Task: estimate the a collision-limit estimate on CCSD(T)//PBE0-D3(BJ) result for the gas-phase reaction AuMe(CO) → AuMe + CO (remark: not checked against measurements).
Answer: log10 of an upper bound on the high-pressure rate constant in s⁻¹ (200 °C) 3.4, log10 of an upper bound on the high-pressure rate constant in s⁻¹ (300 °C) 5.9 and log10 of an upper bound on the high-pressure rate constant in s⁻¹ (400 °C) 7.6